Simulation summary

Formula; Case; Theory; Remark; Result
single O2 molecule in an interstitial position in low-density (5.24 g/cm³) amorphous InGaZnO4; site next to a void, relaxing at q = 0 to triplet O2 with no O–metal bonds; DFT-r2SCAN; "a learned potential made the glass; not checked against measurements, and a related check on crystals missed; one site in one model"; effective correlation energy U_eff 0.10 eV
Si vacancy near the SiO2/4H-SiC(0001) and (000-1) interfaces; 0.7 Å into the 4H-SiC from interface 1, the Si face, (0001), of 4H-SiC against SiO2, at a site bonded to 3 C + 1 O; DFT-r2SCAN; "one site in one model; includes a wider rearrangement of the stack; its rebonding leaves an atom further out short of a bond; not converged with the cell's size; a broken-symmetry spin state; the same calculation in HSE06 missed its lab check"; effective U for charge state -2 0.78 eV
interstitial O in amorphous In-Zn oxide (In:Zn = 1:1); at a site where it rests at charge 0 as a peroxide ion, with O bonded to Zn at 2.08 Å, In at 2.18 Å, and O bonded to Zn at 1.96 Å, In at 2.19 Å, Zn at 2.36 Å; DFT-HSE06; "a learned potential made the glass; not checked against measurements, and a related check on crystals missed; a single hole may be bound too weakly; one site in one model"; effective correlation energy U_eff -0.92 eV
interstitial H near the interface of HfO2/SiO2 on Si0.5Ge0.5(001) strained to Si; 0.3 Å into the Si0.5Ge0.5 from interface 1, the upper (001) face of Si0.5Ge0.5 against SiO2, bonded to 1 Ge + 1 Si at charge +1, bonded to 1 Si at charge -1; TASK; "one site in one model; a lower state of another sort isn't counted; the same calculation in HSE06 missed its lab check"; effective U for charge state 0 0.16 eV
single N-for-O substitution in amorphous-phase Ga2O3; at the oxygen site whose three bonds to gallium measured 1.86, 1.86 and 1.91 Å before defect formation; DD-PBE0; "a learned potential made the glass; not checked against measurements, and a related check on crystals missed; a single hole may be bound too weakly; one site in one model; includes a lasting rearrangement of the glass"; effective correlation energy U_eff -1.19 eV
O_i defect in amorphous Ga-Zn oxide, cation ratio Ga:Zn = 1:5; where at net charge 0 the defect is a peroxide dumbbell, its two O ends bound to Zn at 1.93/2.08 Å and 1.94/1.98 Å respectively; DD-PBE0; "a learned potential made the glass; not checked against measurements, and a related check on crystals missed; a single hole may be bound too weakly; one site in one model; includes a lasting rearrangement of the glass; a lower form of another sort isn't counted"; effective correlation energy U_eff -1.46 eV
interstitial O near the interfaces of the HfO2/SiO2/Si(001) structure; SiO2/Si(001) interface 1 (upper Si face), 1.1 Å into the a-SiO2, bound to 2 Si in the 0 charge state and 2 Si in the -2 state; DFT-HSE06; "one site in one model; the defect moves or rebonds away from this site; not converged with the cell's size; its depth differs with its charge; this method missed its lab check"; effective U for charge state -1 -8.92 eV
interstitial oxygen in amorphous indium gallium zinc oxide (In:Ga:Zn = 2:3:1); at a site where it rests at charge 0 as a peroxide ion, with O bonded to Ga at 1.91 Å, In at 2.13 Å, and O bonded to Zn at 2.05 Å, In at 2.25 Å, In at 2.62 Å; DFT-r2SCAN; "a learned potential made the glass; not checked against measurements, and a related check on crystals missed; a single hole may be bound too weakly; one site in one model"; effective correlation energy U_eff -0.29 eV